Calculated properties

When a neutral Li vacancy in LiNaAg2O2 in C2/c (24-atom cell) is calculated with PBE, the average outward breathing displacement of the defect's nearest neighbours is 0.304 Å and the max. displacement of host atoms is 0.401 Å. When the (111) surface of K2S in Fm-3m (8.5 Å film) is calculated with LDA, the valence band maximum below the vacuum level is 3.5 eV. We ran PBEsol on a (101̄0)-oriented trigonal Pb₃SeTe₂ surface in P3̄m1 (11.6 Å film) and found that its valence band maximum below the vacuum level is 4.5 eV. When the (100) surface of GaAlP2 in P-4m2 (17.3 Å film) is calculated with LDA, the valence band maximum below the vacuum level is 5.6 eV. When a (110)-oriented tetragonal TiNbCN surface in P4/mmm (4.4 Å film) is calculated with PBE, the electron work function is 3.1 eV. When Sn2Ge2Se2TeS in Pm is calculated with rVV10, the incompressibility is 28 GPa. We ran PBEsol on a (100)-oriented orthorhombic ordered AlP₀.₆As₀.₄ surface in Imm2 (3.9 Å film) and found that its valence band maximum below the vacuum level is 5.9 eV. When orthorhombic Ni₄CuAuIn₆ in Immm is calculated with PBE, the theoretical density is 8.720 g/cc, the mean nearest-neighbour distance is 2.645 Å, the unit cell dimension a is 5.525 Å, the lattice constant b is 8.944 Å, the cell length c is 9.127 Å and the mean Au–neighbor distance (10 nearest neighbors) is 2.771 Å. We ran SCAN on cubic ordered Al₀.₇₅Ga₀.₂₅P in P4̄3m and found that its mean atomic volume is 20 Å3/atom. We ran PBE on a (001)-oriented tetragonal Ru₂Al₃ surface in I4/mmm (21.4 Å film) and found that its electron work function is 3.2 eV. We ran WC on the (001) surface of rock-salt ZrN in Fm-3m (9.1 Å film) and found that its DOS near E_F (about ±0.2 eV) is 0.416 states/eV per atom. We ran PBE0@PBE on trigonal Mg₃Zn₂CdTe₆ in P31m and found that its calculated energy gap is 2.8 eV. As measured, Mo (bcc, Im-3m) has a mean surface energy of 2.2 J/m². When a (001)-oriented Mo surface (11.0 Å film) is calculated with WC (remark: doubtful: it includes the strain energy of another functional's geometry), the γ_surf is 3.7 J m-2. We ran PBEsol on rhombohedral LiSbTe₂ in R3̄m and found that its mean atomic volume is 27 Å3/atom. When orthorhombic FeNiB₂ in Pmc2₁ is calculated with PBE (remark: doubtful: it includes the strain energy of another functional's geometry), the heat of formation is -0.3 eV/atom. We ran PBE+D3(BJ) on a 2D sheet of monoclinic TaVO₅ in P2₁/m (1 layer) and found that its energy of cleavage is 0.4 J m-2.